| Compound | Space group | Method | Shear modulus G [GPa] | Young's modulus [GPa] |
|---|---|---|---|---|
| MgGa5O8 | F-43m | DFT-r2SCAN | 69 | 183 |
| AgRhS2 | P2_1/m | r2SCAN+rVV10 | 24 | 66 |
| MnCoGe4 | I4/m | DFT-r2SCAN | 60 | 150 |
| V2AlB6 | P6/mmm | DFT-PBEsol | 208 | 496 |